DFT results

At the r2SCAN meta-GGA level, polar o-ZrO₂ with 6.25% of the cations replaced by Lu and 1.56% of the O sites left vacant as compensation ((001) film at +2% biaxial strain, one quasi-random Zr30Lu2O63 cell, single domain, axis 1 the long one and 3 along the polarization as counted from fluorite) (remark: not checked against measurements) shows a piezoelectric constant d33,f of a clamped film (along its normal) of -5.55 pm/V. At the DFT (PBEsol) level, wurtzite Al₀.₆₇Sc₀.₃₃N containing 16.7 at.% lanthanum relative to total cations ((0001) film at -2% biaxial strain, one quasi-random Al24Sc16La8N48 cell, single domain) (remark: the same calculation in r2SCAN+rVV10 missed its lab check) shows a piezoelectric constant d33,f of a clamped film (along its normal) of 10.99 pm/V. According to DFT-LDA, wurtzite ZnO containing 25 at.% beryllium relative to total cations ((0001) film at -3% biaxial strain, one quasi-random Zn36Be12O48 cell, single domain) (remark: the same calculation in r2SCAN+rVV10 missed its lab check; functionals disagree widely) has a piezoelectric constant d33,f of a clamped film (along its normal) of 2.13 pm/V. At the DFT-LDA level, polar o-HfO₂ with 3.12% of the cations replaced by Ca and 1.56% of the O sites left vacant as compensation ((111) film at +1% biaxial strain, one quasi-random Hf31CaO63 cell, single domain, axis 1 the long one and 3 along the polarization as counted from fluorite) (remark: not checked against measurements) shows a piezoelectric constant d33,f of a clamped film (along its normal) of -0.81 pm/V. At the DFT-LDA level, GaN (wurtzite), Zn content 8.33% and Hf content 8.33% of cation sites ((0001) film at -2% biaxial strain, one quasi-random Ga40Zn4Hf4N48 cell, single domain) (remark: the same calculation in r2SCAN+rVV10 missed its lab check) shows a piezoelectric constant d33,f of a clamped film (along its normal) of 2.12 pm/V. At the r2SCAN meta-GGA level, polar o-ZrO₂ with 6.25% of the cations replaced by La and 1.56% of the O sites left vacant as compensation ((001) film at +2% biaxial strain, one quasi-random Zr30La2O63 cell, single domain, axis 1 the long one and 3 along the polarization as counted from fluorite) (remark: not checked against measurements) shows a piezoelectric constant d33,f of a clamped film (along its normal) of -6.83 pm/V. According to DFT (PBEsol), polar o-HfO₂ with 6.25% of the cations replaced by Y and 1.56% of the O sites left vacant as compensation ((111) film at -1% biaxial strain, one quasi-random Hf30Y2O63 cell, single domain, axis 1 the long one and 3 along the polarization as counted from fluorite) (remark: not checked against measurements) has a piezoelectric constant d33,f of a clamped film (along its normal) of -2.22 pm/V. According to r2SCAN meta-GGA, wurtzite GaN with Zn on 16.7% of the cation sites and Hf on 16.7% of the cation sites ((0001) film at +2% biaxial strain, one quasi-random Ga32Zn8Hf8N48 cell, single domain) (remark: the same calculation in r2SCAN+rVV10 missed its lab check) has a piezoelectric constant d33,f of a clamped film (along its normal) of 9.01 pm/V. According to r²SCAN+rVV10, polar orthorhombic (Pca21) Hf₀.₅Zr₀.₅O₂ with Al on 12.5% of the cation sites and F on 6.25% of the anion sites (stress-free, one quasi-random Hf14Zr14Al4O60F4 cell, single domain, axis 1 the long one and 3 along the polarization as counted from fluorite) (remark: not checked against measurements; a more distorted form of the stress-free polar phase is lower) has a piezoelectric constant d33,f of a clamped film (along c) of -4.55 pm/V. According to DFT-LDA, AlN (wurtzite), Ca content 8.33% and Hf content 8.33% of cation sites ((0001) film at 0% biaxial strain, one quasi-random Al40Ca4Hf4N48 cell, single domain) (remark: the same calculation in r2SCAN+rVV10 missed its lab check) has a piezoelectric constant d33,f of a clamped film (along its normal) of 6.92 pm/V. According to r²SCAN+rVV10, wurtzite GaN with Sc on 16.7% of the cation sites ((0001) film at +1% biaxial strain, one quasi-random Ga40Sc8N48 cell, single domain) (remark: this method missed its lab check) has a piezoelectric constant d33,f of a clamped film (along its normal) of 4.99 pm/V. At the DFT-LDA level, wurtzite AlN containing 33.3 at.% lutetium relative to total cations ((0001) film at +3% biaxial strain, one quasi-random Al32Lu16N48 cell, single domain) (remark: the same calculation in r2SCAN+rVV10 missed its lab check) shows a piezoelectric constant d33,f of a clamped film (along its normal) of 19.28 pm/V. According to DFT-LDA, polar o-Hf₀.₅Zr₀.₅O₂ with 12.5% of the cations replaced by Gd and 3.12% of the O sites left vacant as compensation ((001) film at +2% biaxial strain, one quasi-random Hf14Zr14Gd4O62 cell, single domain, axis 1 the long one and 3 along the polarization as counted from fluorite) (remark: not checked against measurements) has a piezoelectric constant d33,f of a clamped film (along its normal) of -4.29 pm/V. According to DFT-LDA, wurtzite Al0.67Sc0.33N with B on 8.33% of the cation sites ((0001) film at 0% biaxial strain, one quasi-random Al28Sc16B4N48 cell, single domain) (remark: the same calculation in r2SCAN+rVV10 missed its lab check) has a piezoelectric constant d33,f of a clamped film (along its normal) of 14.57 pm/V. According to r2SCAN meta-GGA, polar orthorhombic (Pca21) HfO2 with Sn on 6.25% of the cation sites ((001) film at +2% biaxial strain, one quasi-random Hf30Sn2O64 cell, single domain, axis 1 the long one and 3 along the polarization as counted from fluorite) (remark: not checked against measurements) has a piezoelectric constant d33,f of a clamped film (along its normal) of -6.66 pm/V. At the DFT-LDA level, wurtzite AlN containing 16.7 at.% lanthanum relative to total cations ((0001) film at -2% biaxial strain, one quasi-random Al40La8N48 cell, single domain) (remark: the same calculation in r2SCAN+rVV10 missed its lab check) shows a piezoelectric constant d33,f of a clamped film (along its normal) of 3.28 pm/V. At the DFT (PBEsol) level, wurtzite AlN with Ca on 16.7% of the cation sites and Si on 16.7% of the cation sites ((0001) film at -1% biaxial strain, one quasi-random Al32Ca8Si8N48 cell, single domain) (remark: the same calculation in r2SCAN+rVV10 missed its lab check; functionals disagree widely) shows a piezoelectric constant d33,f of a clamped film (along its normal) of 3.39 pm/V. At the r²SCAN+rVV10 level, Ba- and Mo-codoped o-HfO₂ (Pca2₁), Ba at 6.25% and Mo at 6.25% of the cation sublattice (stress-free, one quasi-random Hf28Ba2Mo2O64 cell, single domain, axis 1 the long one and 3 along the polarization as counted from fluorite) (remark: not checked against measurements) shows a piezoelectric constant d33,f of a clamped film (along c) of -6.95 pm/V. According to DFT-LDA, Si-doped polar orthorhombic ZrO₂ (Pca2₁) with Si on 6.25% of cation sites ((001) film at -3% biaxial strain, one quasi-random Zr30Si2O64 cell, single domain, axis 1 the long one and 3 along the polarization as counted from fluorite) (remark: not checked against measurements; functionals disagree widely) has a piezoelectric constant d33,f of a clamped film (along its normal) of -1.10 pm/V. According to r²SCAN+rVV10, oxygen-deficient ferroelectric o-phase HfO₂ (Pca2_1), uncompensated, O-site vacancy fraction 1.56% ((111) film at 0% biaxial strain, Hf32O63 cell, single domain, axis 1 the long one and 3 along the polarization as counted from fluorite) (remark: not checked against measurements) has a piezoelectric constant d33,f of a clamped film (along its normal) of -1.64 pm/V. At the r²SCAN+rVV10 level, polar o-HfO₂ with 3.12% of the cations replaced by Ba and 1.56% of the O sites left vacant as compensation ((001) film at +2% biaxial strain, one quasi-random Hf31BaO63 cell, single domain, axis 1 the long one and 3 along the polarization as counted from fluorite) (remark: not checked against measurements) shows a piezoelectric constant d33,f of a clamped film (along its normal) of -6.07 pm/V. According to DFT (PBEsol), polar orthorhombic (Pca21) ZrO2 with Er on 6.25% of the cation sites and compensating vacancies on 1.56% of the O sites ((001) film at -2% biaxial strain, one quasi-random Zr30Er2O63 cell, single domain, axis 1 the long one and 3 along the polarization as counted from fluorite) (remark: not checked against measurements; functionals disagree widely) has a piezoelectric constant d33,f of a clamped film (along its normal) of -2.04 pm/V. According to DFT (PBEsol), w-Al₀.₇₅Sc₀.₂₅N with 6.25% Hf and 2.08% compensating vacancies on the cation sublattice ((0001) film at +1% biaxial strain, one quasi-random Al32Sc12Hf3N48 cell, single domain) (remark: the same calculation in r2SCAN+rVV10 missed its lab check) has a piezoelectric constant d33,f of a clamped film (along its normal) of 19.38 pm/V. According to r2SCAN meta-GGA, polar orthorhombic (Pca21) Hf0.5Zr0.5O2 with Gd on 6.25% of the cation sites and compensating vacancies on 1.56% of the O sites ((001) film at -3% biaxial strain, one quasi-random Hf15Zr15Gd2O63 cell, single domain, axis 1 the long one and 3 along the polarization as counted from fluorite) (remark: not checked against measurements; functionals disagree widely) has a piezoelectric constant d33,f of a clamped film (along its normal) of -1.37 pm/V. At the DFT (PBEsol) level, polar o-HfO₂ with 6.25% of the cations replaced by Gd and 1.56% of the O sites left vacant as compensation ((001) film at -3% biaxial strain, one quasi-random Hf30Gd2O63 cell, single domain, axis 1 the long one and 3 along the polarization as counted from fluorite) (remark: not checked against measurements; functionals disagree widely) shows a piezoelectric constant d33,f of a clamped film (along its normal) of -1.47 pm/V. According to r²SCAN+rVV10, AlN (wurtzite), Mg content 16.7% and Ta content 8.33% of cation sites ((0001) film at 0% biaxial strain, one quasi-random Al36Mg8Ta4N48 cell, single domain) (remark: this method missed its lab check) has a piezoelectric constant d33,f of a clamped film (along its normal) of 6.38 pm/V. At the r2SCAN meta-GGA level, wurtzite Al₀.₆₇Sc₀.₃₃N containing 16.7 at.% gallium relative to total cations ((0001) film at +3% biaxial strain, one quasi-random Al24Sc16Ga8N48 cell, single domain) (remark: the same calculation in r2SCAN+rVV10 missed its lab check) shows a piezoelectric constant d33,f of a clamped film (along its normal) of 20.64 pm/V. At the r²SCAN+rVV10 level, polar o-HfO₂ with 6.25% of the cations replaced by Al and 1.56% of the O sites left vacant as compensation ((001) film at +2% biaxial strain, one quasi-random Hf30Al2O63 cell, single domain, axis 1 the long one and 3 along the polarization as counted from fluorite) (remark: not checked against measurements) shows a piezoelectric constant d33,f of a clamped film (along its normal) of -4.84 pm/V. According to r2SCAN meta-GGA, ZrO₂ in the polar orthorhombic Pca2_1 phase ((001) film at +2% biaxial strain, single domain, axis 1 the long one and 3 along the polarization as counted from fluorite) (remark: not checked against measurements) has a piezoelectric constant d33,f of a clamped film (along its normal) of -6.19 pm/V. According to r2SCAN meta-GGA, Ce-doped polar orthorhombic HfO₂ (Pca2₁) with Ce on 12.5% of cation sites ((111) film at +2% biaxial strain, one quasi-random Hf28Ce4O64 cell, single domain, axis 1 the long one and 3 along the polarization as counted from fluorite) (remark: not checked against measurements) has a piezoelectric constant d33,f of a clamped film (along its normal) of -1.85 pm/V. At the r²SCAN+rVV10 level, polar orthorhombic (Pca21) Hf0.5Zr0.5O2 with Si on 6.25% of the cation sites ((001) film at -2% biaxial strain, one quasi-random Hf15Zr15Si2O64 cell, single domain, axis 1 the long one and 3 along the polarization as counted from fluorite) (remark: not checked against measurements) shows a piezoelectric constant d33,f of a clamped film (along its normal) of -3.37 pm/V. According to DFT-LDA, AlN (wurtzite), Zn content 16.7% and Hf content 16.7% of cation sites ((0001) film at +2% biaxial strain, one quasi-random Al32Zn8Hf8N48 cell, single domain) (remark: the same calculation in r2SCAN+rVV10 missed its lab check) has a piezoelectric constant d33,f of a clamped film (along its normal) of 14.46 pm/V.